DFT results

[r2SCAN molecular dynamics] uncovered Pt(111) substrate, one impact of a neutral 4 eV Xe atom, 45° off-normal incidence, aimed along a line 0.94 Å from one top-layer Pt atom and 1.90 Å from another, substrate temperature 0 K (remark: one trajectory, not a mean): maximum Xe penetration depth (measured from the highest target atom, negative above it) = -2.08 angstrom, minimum projectile–Pt distance along the trajectory = 2.37 angstrom